Within r²SCAN, Cu₆ZnSn (space group I4₁/amd) is found to have a density of 9.05 g/cm³, an energy above competing phases of 43 meV/atom, a cohesive energy of 3.51 eV/atom and a states at Fermi level of 0.26 per eV per atom.
Bi2Sn2Te5 (space group P-3m1) was studied in r²SCAN+rVV10, where its density equals 7.11 g/cm³, its energy above competing phases equals 3 meV/atom and its cohesive energy equals 3.00 eV/atom.
YCu₃Ru₄O₁₂ (space group Im3̄) was studied in r²SCAN+U, where its density equals 7.02 g/cm³, its energy above competing phases equals 58 meV/atom and its states at Fermi level equals 0.28 per eV per atom.
MgCoN (space group Pnma) was studied in PBEsol, where its density equals 5.13 g/cm³, its energy above competing phases equals 192 meV/atom and its states at Fermi level equals 0.27 per eV per atom.
Within r²SCAN, TcSi₃ (space group Cmce) is found to have a density of 4.87 g/cm³, a cohesive energy of 5.11 eV/atom and a states at Fermi level of 0.47 per eV per atom.
Within r²SCAN+rVV10, Si4O8(O2) (space group P1) is found to have a density of 2.29 g/cm³ and a cohesive energy of 5.98 eV/atom.
Within rev-vdW-DF2, CuCdNb₄Br₄F₂₄ (space group P1̄) is found to have a density of 3.81 g/cm³ and an energy above competing phases of 20 meV/atom.
Within r²SCAN, YCoSi (space group P4/nmm) is found to have a density of 5.55 g/cm³, an energy above competing phases of -37 meV/atom, a cohesive energy of 5.22 eV/atom and a states at Fermi level of 0.45 per eV per atom.
NiCoScF₇ (space group P2₁/c) was studied in r²SCAN+U, where its density equals 4.04 g/cm³ and its energy above competing phases equals 24 meV/atom.
Within r²SCAN, HfMnGe (space group P-62m) is found to have a density of 10.23 g/cm³, an energy above competing phases of -129 meV/atom, a cohesive energy of 5.12 eV/atom and a states at Fermi level of 0.39 per eV per atom.
NiCr₃O₆ (space group I4₁/amd) was studied in r²SCAN+U, where its density equals 4.78 g/cm³, its energy above competing phases equals 79 meV/atom and its states at Fermi level equals 0.08 per eV per atom.
B24C3O2 (space group Cm) was studied in r²SCAN+rVV10, where its density equals 2.59 g/cm³, its energy above competing phases equals 11 meV/atom and its cohesive energy equals 6.63 eV/atom.
GeNbSb₂O₅ (space group P2₁) (non-spin-polarized) was studied in r²SCAN+rVV10, where its density equals 5.81 g/cm³ and its cohesive energy equals 5.22 eV/atom.
LaW2N3 (space group Cmmm) was studied in r²SCAN, where its density equals 10.85 g/cm³, its energy above competing phases equals 307 meV/atom, its cohesive energy equals 6.42 eV/atom and its states at Fermi level equals 0.54 per eV per atom.
InAlNbTe₅ (space group P1̄) was studied in r²SCAN+rVV10, where its density equals 5.47 g/cm³, its energy above competing phases equals 36 meV/atom, its cohesive energy equals 3.67 eV/atom and its states at Fermi level equals 0.18 per eV per atom.
Within r²SCAN+U, MgCoPdO3 (space group P21/m) is found to have a density of 6.48 g/cm³, an energy above competing phases of 89 meV/atom and a states at Fermi level of 0.07 per eV per atom.
Within r²SCAN, PdRuMoO₆ (space group P1) is found to have a density of 6.40 g/cm³, an energy above competing phases of 57 meV/atom, a cohesive energy of 5.07 eV/atom and a states at Fermi level of 0.21 per eV per atom.
Within r²SCAN, Co3Pt (space group Pmmn) is found to have a density of 12.87 g/cm³, an energy above competing phases of 21 meV/atom, a cohesive energy of 5.06 eV/atom and a states at Fermi level of 0.51 per eV per atom.
Mn4Pd (space group I4/m) was studied in r²SCAN, where its density equals 7.38 g/cm³, its energy above competing phases equals 16 meV/atom, its cohesive energy equals 3.62 eV/atom and its states at Fermi level equals 0.45 per eV per atom.
Within r²SCAN, Mn₄CoIr (space group P4/mmm) is found to have a density of 9.79 g/cm³, an energy above competing phases of 23 meV/atom, a cohesive energy of 4.42 eV/atom and a states at Fermi level of 0.21 per eV per atom.
Within r²SCAN+rVV10, HfTi2Nb5Se12 (space group P321) is found to have a density of 6.80 g/cm³, an energy above competing phases of 13 meV/atom, a cohesive energy of 5.35 eV/atom and a states at Fermi level of 0.28 per eV per atom.
BaFeTaO₅ (space group R3̄m) was studied in r²SCAN+U, where its density equals 7.49 g/cm³.
ordered AgGa₀.₅Al₀.₅O₂ (space group Pbcn) was studied in r²SCAN, where its density equals 6.80 g/cm³, its energy above competing phases equals 5 meV/atom and its cohesive energy equals 4.74 eV/atom.
InAl4As5 (space group I-4m2) was studied in r²SCAN+rVV10, where its density equals 4.18 g/cm³, its energy above competing phases equals 9 meV/atom and its cohesive energy equals 3.84 eV/atom.
AlF₃ (aluminum trifluoride) (space group R3m) was studied in r²SCAN, where its density equals 2.64 g/cm³, its energy above competing phases equals 245 meV/atom and its cohesive energy equals 5.18 eV/atom. Experiment gives AlF3 (R-3c) a cohesive energy of 2067.5 kJ/mol (298 K, enthalpy of atomisation at 298.15 K). Experiment gives AlF3 (trigonal, R-3c) a density of 3.1 g/cm³.
Within r²SCAN, Zr₂CuSi (space group Pnma) is found to have a density of 6.50 g/cm³, an energy above competing phases of 57 meV/atom, a cohesive energy of 5.58 eV/atom and a states at Fermi level of 0.49 per eV per atom.
GaF (gallium(I) fluoride) (space group P4/nmm) was studied in r²SCAN+U, where its density equals 4.59 g/cm³.
LaNbSe₄ (space group P2/c) was studied in r²SCAN+rVV10, where its density equals 5.71 g/cm³, its energy above competing phases equals 119 meV/atom and its cohesive energy equals 5.04 eV/atom.
LiNiO₂ (lithium nickel dioxide) (space group C2/m) was studied in r²SCAN+U, where its density equals 4.84 g/cm³. In experiments on LiNiO2 (R-3m), the density is 4.78 g/cm³.
Within r²SCAN, HfTiC (space group P4/mmm) is found to have a density of 8.92 g/cm³, an energy above competing phases of 131 meV/atom, a cohesive energy of 6.86 eV/atom and a states at Fermi level of 0.67 per eV per atom.
Ru2SiO6 (space group P21) was studied in r²SCAN, where its density equals 5.44 g/cm³, its energy above competing phases equals 73 meV/atom, its cohesive energy equals 5.54 eV/atom and its states at Fermi level equals 0.25 per eV per atom.
CuVF₄ (space group Immm) was studied in r²SCAN+U, where its density equals 4.45 g/cm³, its energy above competing phases equals 267 meV/atom and its states at Fermi level equals 0.52 per eV per atom.